compound; symmetry; system; method; remark; substitution energy [eV]
O1 Po1 Th1; P4/nmm; Bi atom occupying a Po lattice site (Bi_Po), 1 in 8; DFT (r2SCAN); doubtful: it includes the strain energy of another functional's geometry; 2.40
K2Cu2GeS4; P2/c; Cs substituting for K (site 2 of 2), 1 in 8; DFT-PBEsol; -; 0.07